First-principles data

A15 Ti₃Pt / BLYP / density of electronic states g(E) within roughly 0.4 eV on either side of the Fermi level: 1.280 states/eV per atom
Ga2SSe2 (Cm) / PET-OMat-S+D3(BJ) (machine-learned potential) / Hill shear modulus: 24.65 GPa / Young's modulus (Voigt–Reuss–Hill average): 60.15 GPa / Poisson's ratio ν_H in the Hill approximation: 0.220 / longitudinal acoustic velocity (polycrystalline average): 3.839 km/s / polycrystalline transverse sound velocity: 2.300 km/s / Debye characteristic temperature from elastic data: 264.6 K
Fr2AgAuCl6 (I4/mmm), (100) surface, 3.6 Å film / r2SCAN+rVV10 (remark: doubtful: it includes the strain energy of another functional's geometry) / γ_surf: 0.2 J/m^2
cubic barium zirconium oxide (Pm3̄m), Gd_Ba defect, 25% Gd-doped / r²SCAN (remark: doubtful) / net spin magnetic moment per cell: 6.692 μ_B / largest local spin magnetic moment μ_spin: 6.831 μ_B
Ta3Ru4Al (R-3m), (11-20) surface, 4.4 Å film / GGA-PBEsol / density of electronic states g(E) within roughly 0.2 eV on either side of the Fermi level: 0.682 states/eV per atom
tetragonal B₂NP (P4̄m2), (100) surface plane, 13.0-Å-thick slab / PBEsol+D3(BJ) / VBM depth below vacuum: 4.8 eV
rhombohedral MgHf₂C (R3̄m), (112̄0) surface plane, 6.5-Å-thick slab / r2SCAN+SOC (remark: doubtful: it includes the strain energy of another functional's geometry) / γ_surf: 2.2 J/m^2
orthorhombic strontium selenite (SrSeO₃) (Pnma), Sb_Se defect, 25% Sb-doped / HSE06 (remark: doubtful: the k-mesh, or the interpolation on it, may be too coarse) / theoretical width of the largest electronic gap close to E_F: 1.321 eV / net spin magnetic moment per cell: 0.333 μ_B / largest local spin magnetic moment μ_spin: 0.153 μ_B